When an O atom (bonded to 2 In and 2 Zn; 3.52 Å from the defect) at an O vacancy (charge +2; the missing O was bonded to 1 In, 2 Ga and 1 Zn; nearest metals Ga at 1.9 Å, Ga at 2.0 Å, Zn at 2.1 Å, In at 2.5 Å and Zn at 3.7 Å) in low-density amorphous structure of InGaZnO₄ at 5.24 grams per cubic centimetre is calculated with HSE06 on r2SCAN geometries (remark: such values missed their lab check; a learned potential made the glass; includes a lasting rearrangement of the glass), the C_Q(¹⁷O) is -4.32 MHz.